First-principles data

compound & case & theory & remark & result \\
\hline
freestanding (0001)-oriented film of wurtzite GaN (P63mc, 6 cation layers thick) & 2×2 in-plane supercell, A = 35 Å², 2 OH⁻ added to the positive termination and an equal number of H⁺ to the negative one & r2SCAN+rVV10 & not checked against measurements & mean cation–N bond length for 3-coordinate N on the negatively polarized surface 1.86 Å; mean Bader charge q$_B$ of nitrogen with 3 cation neighbours at the negatively polarised face -1.56 e; mean distance from NH to its 3 neighboring cations at the surface with negative polarization charge 1.95 Å; mean q$_{Bader}$ of NH bound to 3 cations (P− surface) -1.08 e \\
a free-standing (111) film of 5 cation layers cut from non-polar orthorhombic (Pbcn) ZrO2 & indexed on a 5.0 × 5.6 × 5.2 Å cell, with 2 × (O replaced by NH) on each face per 48 Å² cell & r2SCAN+rVV10 & not checked against measurements; the Pbcn crystal isn't quite a minimum; it may have no barrier to the lower form; only metastable & mean bond length of surface nitrogen with 3 cation neighbours 2.10 Å; average Bader charge of surface N_3c -1.69 e; mean metal–ligand bond length of surface NH$_2$ species attached to 2 metal centres 2.30 Å; average q$_{Bader}$ of surface NH$_2$ bound to 2 cations -0.63 e \\